DFT results

r²SCAN-D4/SMD//B3LYP-D4 predicts that the aqueous cleavage of the Si-O bond of Si(OH)3-OH by HF2⁻ with NH4⁺ (explicit solvation by 3 extra waters, 1 molar etchant in preassociated form, associative channel) (remark: this method missed its lab check; in ωB97M-V/SMD it lies below a neighboring minimum, so is no barrier from that side) has a relative free energy of the second transition structure (H transfer) at 25 °C, with the sum of the isolated reactants set to zero of 24.5 kJ mol⁻¹.

r²SCAN-D4/SMD//B3LYP-D4 predicts that the reaction SiH2(GeH3)-GeH3 + HO2⁻ (aq, Si-Ge cleavage, anion O-O bond kept, SiGe cluster model) (explicit solvation by 3 further H2O, 1 mol dm⁻³ etchant, by an associative mechanism) (remark: this method missed its lab check; no saddle was found, so a constrained structure stands in for it) has a ΔG(isolated reactants → transition state 2) for cleavage of the Si–Ge bond at 25 °C of 44.1 kJ mol⁻¹.

LC-ωPBE-D3(BJ)/SMD//B3LYP-D4 gives the aqueous cleavage of the B-O bond of B(OH)F-OSi(OH)3 (a cluster model of borosilicate glass) by HF (3 further explicit waters, etchant at 1 mol/L, associative path) (remark: this method missed its lab check; in ωB97M-V/SMD it lies below a neighboring minimum, so is no barrier from that side) a relative free energy of the second transition structure (H transfer) at 25 °C, with the sum of the isolated reactants set to zero of 6.8 kJ mol⁻¹.

r²SCAN-D4/SMD//B3LYP-D4 predicts that Si–O bond scission in Si(OH)2F-OSi(OH)3, a molecular model of SiO2, via acidic hydrolysis with H3O⁺ in water (explicit solvation by 3 further H2O, 1 mol dm⁻³ etchant, by an associative mechanism) (remark: this method missed its lab check; in ωB97M-V/SMD it lies below a neighboring minimum, so is no barrier from that side; probably too high, as the hydronium must stay beside the bond) has a relative free energy of the second transition structure (H transfer) at 25 °C, with the sum of the isolated reactants set to zero of 55.6 kJ mol⁻¹, a Gibbs free energy change at 25 °C from the isolated reactants to the third transition state (transfer of hydrogen) of 67.8 kJ mol⁻¹ and a TS4 Gibbs energy ΔG referenced to the separate reactants at 25 °C (Si–O bond rupture) of 69.6 kJ mol⁻¹.

ωB97M-V/SMD//B3LYP-D4 predicts that the aqueous cleavage of the Si-N bond of Si(NH2)2F-NHSiH3 (a cluster model of silicon nitride) by acetic acid (explicit solvation by 3 further H2O, 1 mol dm⁻³ etchant, by an associative mechanism) (remark: this method missed its lab check; in ωB97M-V/SMD it lies below a neighboring minimum, so is no barrier from that side) has a relative free energy of the second transition structure (H transfer) at 25 °C, with the sum of the isolated reactants set to zero of -3.1 kJ mol⁻¹ and a ΔG (separated reactants → TS5, H transfer, T = 25 °C) of -7.9 kJ mol⁻¹.

r²SCAN-D4/SMD//B3LYP-D4 predicts that the aqueous cleavage of the Si-N bond of Si(NH2)2(OH)-NHSiH3 (a cluster model of silicon nitride) by HF with H3O⁺ (3 further explicit waters, etchant at 1 mol/L, its parts already together, associative path) (remark: this method missed its lab check; in ωB97M-V/SMD it lies below a neighboring minimum, so is no barrier from that side) has a TS2 free energy vs. free reactants (2 H transfers, 25 °C) of -66.1 kJ mol⁻¹.

ωB97M-V/SMD//B3LYP-D4 gives the oxidation of the Ge–H bond in the SiGe cluster model Ge(SiH3)2(OH)–H by HO2⁻ in water (reactants plus 3 explicit H2O, etchant conc. 1 M, multistep oxidative route) (remark: this method missed its lab check; probably too high, as this functional overestimates saddles with a long O-O bond) a free energy of the second transition state (formation of the H-O bond with cleavage of the Ge-H and O-O bonds) with respect to the isolated reactants at 25 °C of 115.9 kJ mol⁻¹.

ωB97M-V/C-PCM//B3LYP-D4 predicts that the aqueous cleavage of the Si-O bond of SiF2-O in the ring SiF2O(SiH2O)3 (a cluster model of SiO2) by HF with H3O⁺ (explicit solvation by 3 extra waters, 1 molar etchant in preassociated form, associative channel) (remark: this method missed its lab check; in ωB97M-V/SMD it lies below a neighboring minimum, so is no barrier from that side) has a relative free energy of the second transition structure (H transfer) at 25 °C, with the sum of the isolated reactants set to zero of 60.1 kJ mol⁻¹ and a relative Gibbs energy of TS3 (Si-O scission, 25 °C, separated reactants = 0) of 46.6 kJ mol⁻¹.

PBE0-D3(BJ)/SMD//B3LYP-D4 gives the reaction Si(OH)3-OHf(OH)3 + OH⁻ (aqueous Si–O cleavage, Hf silicate cluster model) (explicit solvation by 3 further H2O, 1 mol dm⁻³ etchant, by an associative mechanism) (remark: this method missed its lab check; in ωB97M-V/SMD it lies below a neighboring minimum, so is no barrier from that side; includes the metal's uptake of water; the metal may hold too few waters; forms with a further bridge, which can be much lower, were left out) a relative free energy of the second transition structure (H transfer) at 25 °C, with the sum of the isolated reactants set to zero of -2.5 kJ mol⁻¹.

LC-ωPBE-D3(BJ)/SMD//B3LYP-D4 predicts that HF-mediated Si–O bond hydrolysis in SiF3–OSi(OH)3 (SiO2 cluster model) in water (explicit solvation by 3 further H2O, 1 mol dm⁻³ etchant, by an associative mechanism) (remark: this method missed its lab check; in ωB97M-V/SMD it lies below a neighboring minimum, so is no barrier from that side) has a TS2 free energy vs. free reactants (2 H transfers, 25 °C) of 11.4 kJ mol⁻¹ and a Gibbs free energy change at 25 °C from the isolated reactants to the third transition state (transfer of hydrogen) of 30.6 kJ mol⁻¹.

PBE0-D3(BJ)/SMD//B3LYP-D4 gives the aqueous cleavage of the Si-N bond of Si(OH)3-N(SiH3)2 (a cluster model of silicon nitride) by water (helped by H3PO4) (3 further explicit waters, etchant at 1 mol/L, associative path) (remark: this method missed its lab check; in ωB97M-V/SMD it lies below a neighboring minimum, so is no barrier from that side) a relative free energy of the second transition structure (H transfer) at 25 °C, with the sum of the isolated reactants set to zero of 47.1 kJ mol⁻¹ and a relative Gibbs energy of TS3 (Si-N scission, 25 °C, separated reactants = 0) of 46.5 kJ mol⁻¹.

r²SCAN-D4/SMD//B3LYP-D4 gives the reaction of H2O2 with YCl2(H2O)–OY(OH)2(H2O) (model compound for Y2O3) in water that cleaves the Y–O linkage but not the reagent's O–O bond (3 additional explicit water molecules, 1 M etchant, pathway in which the metal first binds the incoming group) (remark: this method missed its lab check; in ωB97M-V/SMD it lies below a neighboring minimum, so is no barrier from that side; includes the metal's uptake of water; the metal may hold too few waters; forms with a further bridge, which can be much lower, were left out) a relative free energy of the second transition structure (H transfer) at 25 °C, with the sum of the isolated reactants set to zero of -93.7 kJ mol⁻¹.

PBE0-D3(BJ)/SMD//B3LYP-D4 gives the aqueous cleavage of the Si-Si bond of Si(OH)-Si at a corner of a ten-atom cage cut from silicon and capped with H, as on a (111) face (a cluster model of silicon) by HF (3 further explicit waters, etchant at 1 mol/L, associative path) (remark: this method missed its lab check; no saddle was found, so a constrained structure stands in for it) a ΔG(TS2, Si–Si cleavage) vs. separated reactants at 25 °C of 92.7 kJ mol⁻¹.

ωB97M-V/SMD//B3LYP-D4 predicts that Ge–Ge bond cleavage in the SiGe cluster model GeH(SiH3)2-GeH3 by HF2⁻ in aqueous solution (explicit solvation by 3 extra waters, 1 molar etchant, direct channel, not via an adduct) (remark: this method missed its lab check; no saddle was found, so a constrained structure stands in for it; a structure keeps a stray imaginary mode) has a ΔG(TS2, Ge–O formation + H transfer) vs. separated reactants at 25 °C of 155.6 kJ mol⁻¹.

PBE0-D3(BJ)/SMD//B3LYP-D4 predicts that the HF-aided reaction of Si(OH)3-NHSiH3 (SiN cluster model) with liquid water to break the Si-N bond (explicit solvation by 3 further H2O, 1 mol dm⁻³ etchant, by an associative mechanism) (remark: this method missed its lab check; in ωB97M-V/SMD it lies below a neighboring minimum, so is no barrier from that side) has a ΔG(separated reactants → TS2) for Si–N bond cleavage with transfer of hydrogen at 25 °C of 34.5 kJ mol⁻¹.

ωB97M-V/C-PCM//B3LYP-D4 gives Si–N bond cleavage in the silicon nitride cluster model SiF3-NHSiH3 by F⁻ with NH4⁺ in aqueous solution (explicit solvation by 3 extra waters, 1 molar etchant in preassociated form, associative channel) (remark: this method missed its lab check; in ωB97M-V/SMD it lies below a neighboring minimum, so is no barrier from that side) a free energy of the second transition state (formation of the Si–O bond) relative to the isolated reactants at 25 °C of 3.2 kJ mol⁻¹ and a fourth transition-state free energy with respect to infinitely separated reactants (2 hydrogen transfers, 25 °C) of -29.7 kJ mol⁻¹.

ωB97M-V/SMD//B3LYP-D4 gives the aqueous reaction of water with the InP model cluster In(OH)2(H2O)-PH2 that breaks the In–P bond (hydrolysis in pure H₂O, 3 explicit waters in addition to the reactants) (remark: this method missed its lab check; no saddle was found, so a constrained structure stands in for it; includes the metal's uptake of water; the metal may hold too few waters) a ΔG(isolated reactants → transition state 2) for cleavage of the In–P bond at 25 °C of 98.4 kJ mol⁻¹.

PBE0-D3(BJ)/SMD//B3LYP-D4 predicts that the aqueous cleavage of the Si-Br bond of SiH3-Br by HF (3 further explicit waters, etchant at 1 mol/L, associative path) (remark: this method missed its lab check; no saddle was found, so a constrained structure stands in for it) has a ΔG(isolated reactants → transition state 2) for cleavage of the Si–Br bond at 25 °C of 22.9 kJ mol⁻¹.

LC-ωPBE-D3(BJ)/SMD//B3LYP-D4 gives the acid hydrolysis of the Si-N bond in the silicon oxynitride cluster model Si(NHSiH3)(OSiH3)(OH)-NHSiH3 by aqueous H3O⁺ (explicit solvation by 3 further H2O, 1 mol dm⁻³ etchant, by an associative mechanism) (remark: this method missed its lab check; in ωB97M-V/SMD it lies below a neighboring minimum, so is no barrier from that side) a relative free energy of the second transition structure (H transfer) at 25 °C, with the sum of the isolated reactants set to zero of 37.2 kJ mol⁻¹ and a Gibbs free energy change at 25 °C from the isolated reactants to the third transition state (transfer of hydrogen) of 46.1 kJ mol⁻¹.

ωB97M-V/C-PCM//B3LYP-D4 predicts that HF-induced splitting of Si(NH2)3-NHSi(CH3)3 (SiCN model cluster) at its Si–N bond under aqueous conditions (explicit solvation by 3 further H2O, 1 mol dm⁻³ etchant, by an associative mechanism) (remark: this method missed its lab check; in ωB97M-V/SMD it lies below a neighboring minimum, so is no barrier from that side) has a relative free energy of the second transition structure (H transfer) at 25 °C, with the sum of the isolated reactants set to zero of 5.3 kJ mol⁻¹.

r²SCAN-D4/SMD//B3LYP-D4 gives H3PO4-mediated Si–N bond hydrolysis in Si(OH)3–N(CH3)2 (SiCN cluster model) in water (explicit solvation by 3 further H2O, 1 mol dm⁻³ etchant, by an associative mechanism) (remark: this method missed its lab check; in ωB97M-V/SMD it lies below a neighboring minimum, so is no barrier from that side) a relative free energy of the second transition structure (H transfer) at 25 °C, with the sum of the isolated reactants set to zero of -27.8 kJ mol⁻¹.

PBE0-D3(BJ)/SMD//B3LYP-D4 gives the aqueous cleavage of the Si-P bond of SiH2(OH)-PH2 (a cluster model of phosphorus-doped silicon) by HF (explicit solvation by 3 further H2O, 1 mol dm⁻³ etchant, by an associative mechanism) (remark: this method missed its lab check; in ωB97M-V/SMD it lies below a neighboring minimum, so is no barrier from that side) a ΔG(separated reactants → TS2) for Si–P bond cleavage with transfer of hydrogen at 25 °C of 45.6 kJ mol⁻¹.

ωB97M-V/SMD//B3LYP-D4 predicts that acid hydrolysis of the Si–N bond in the silicon nitride cluster model Si(NH2)F2-N(SiH3)2 by H3O⁺ in aqueous solution (explicit solvation by 3 further H2O, 1 mol dm⁻³ etchant, by an associative mechanism) (remark: this method missed its lab check; in ωB97M-V/SMD it lies below a neighboring minimum, so is no barrier from that side) has a relative free energy of the second transition structure (H transfer) at 25 °C, with the sum of the isolated reactants set to zero of -3.6 kJ mol⁻¹.

r²SCAN-D4/SMD//B3LYP-D4 gives the silicon nitride wet-etch step in which two HF molecules cleave the Si-N bond of the model cluster Si(OH)3-N(SiH3)2 in water (explicit solvation by 3 extra waters, 1 molar etchant in preassociated form, associative channel) (remark: this method missed its lab check; in ωB97M-V/SMD it lies below a neighboring minimum, so is no barrier from that side) a relative free energy of the second transition structure (H transfer) at 25 °C, with the sum of the isolated reactants set to zero of 27.0 kJ mol⁻¹.

LC-ωPBE-D3(BJ)/SMD//B3LYP-D4 gives the aqueous cleavage of the Si-Si bond of SiH3-SiH3 (a cluster model of silicon) by HO2⁻ (keeping its O-O bond) (3 further explicit waters, etchant at 1 mol/L, associative path) (remark: this method missed its lab check; no saddle was found, so a constrained structure stands in for it) a ΔG(TS2, Si–Si cleavage) vs. separated reactants at 25 °C of 73.1 kJ mol⁻¹.

r²SCAN-D4/SMD//B3LYP-D4 predicts that the aqueous cleavage of the Sc-O bond of Sc(OH)F(H2O)-OSc(OH)2(H2O) (a cluster model of Sc2O3) by H3PO4 (3 further explicit waters, etchant at 1 mol/L, a path on which the metal first binds the new group) (remark: this method missed its lab check; in ωB97M-V/SMD it lies below a neighboring minimum, so is no barrier from that side; includes the metal's uptake of water; the metal may hold too few waters; forms with a further bridge, which can be much lower, were left out) has a relative free energy of the second transition structure (H transfer) at 25 °C, with the sum of the isolated reactants set to zero of -118.9 kJ mol⁻¹ and a relative Gibbs energy of TS3 (Sc-O scission, 25 °C, separated reactants = 0) of -111.3 kJ mol⁻¹.

ωB97M-V/SMD//B3LYP-D4 predicts that the aqueous reaction SiF3-NHSiH3 + HF + HCl (Si–N cleavage, silicon nitride cluster model) (explicit solvation by 3 extra waters, 1 molar etchant in preassociated form, associative channel) (remark: this method missed its lab check; in ωB97M-V/SMD it lies below a neighboring minimum, so is no barrier from that side) has a relative free energy of the second transition structure (H transfer) at 25 °C, with the sum of the isolated reactants set to zero of 12.6 kJ mol⁻¹.

PBE0-D3(BJ)/SMD//B3LYP-D4 predicts that aqueous-phase Hf–O bond scission in the HfO2 cluster model Hf(OH)3-OHf(OH)3 by CH3COOH (3 additional explicit water molecules, 1 M etchant, pathway in which the metal first binds the incoming group) (remark: this method missed its lab check; in ωB97M-V/SMD it lies below a neighboring minimum, so is no barrier from that side; includes the metal's uptake of water; the metal may hold too few waters; forms with a further bridge, which can be much lower, were left out) has a relative free energy of the second transition structure (H transfer) at 25 °C, with the sum of the isolated reactants set to zero of -86.3 kJ mol⁻¹.

r²SCAN-D4/SMD//B3LYP-D4 predicts that the aqueous cleavage of the Si-O bond of SiH-O at a corner of the cage Si4O6, whose other corners bear H (a cluster model of hydrogen silsesquioxane) by water (3 further explicit waters, in pure water, associative path) (remark: this method missed its lab check; in ωB97M-V/SMD it lies below a neighboring minimum, so is no barrier from that side) has a TS2 free energy vs. free reactants (2 H transfers, 25 °C) of 33.6 kJ mol⁻¹ and a relative Gibbs energy of transition state 3 (Si-O cleavage and 2 H transfers, separated reactants = 0, 25 °C) of 36.3 kJ mol⁻¹.

r²SCAN-D4/SMD//B3LYP-D4 gives H3O⁺-promoted acid hydrolysis of the Si–N bond at the Si(OH)2-NH unit of the silicon nitride model ring Si(OH)2NH(SiH2NH)3 in water (explicit solvation by 3 further H2O, 1 mol dm⁻³ etchant, by an associative mechanism) (remark: this method missed its lab check; in ωB97M-V/SMD it lies below a neighboring minimum, so is no barrier from that side) a relative free energy of the second transition structure (H transfer) at 25 °C, with the sum of the isolated reactants set to zero of 30.7 kJ mol⁻¹ and a relative Gibbs energy of TS3 (Si-N scission, 25 °C, separated reactants = 0) of 39.1 kJ mol⁻¹.

PBE0-D3(BJ)/SMD//B3LYP-D4 predicts that the aqueous cleavage of the B-O bond of [B(OH)F2-OSiH3]⁻ (a cluster model of borosilicate glass) by water (3 further explicit waters, in pure water, dissociative path) (remark: this method missed its lab check; no saddle was found, so a constrained structure stands in for it; in ωB97M-V/SMD it lies below a neighboring minimum, so is no barrier from that side) has a free energy of the second transition state (formation of the B–O bond) relative to the isolated reactants at 25 °C of 80.2 kJ mol⁻¹.

LC-ωPBE-D3(BJ)/SMD//B3LYP-D4 gives the aqueous cleavage of the Si-Si bond of Si(BH3⁻)(SiH3)(OH)-SiH3 (a cluster model of silicon with boron) by HF (explicit solvation by 3 extra waters, 1 molar etchant, direct channel, not via an adduct) (remark: this method missed its lab check; in ωB97M-V/SMD it lies below a neighboring minimum, so is no barrier from that side) a TS2 free energy vs. free reactants (2 H transfers, 25 °C) of 72.3 kJ mol⁻¹.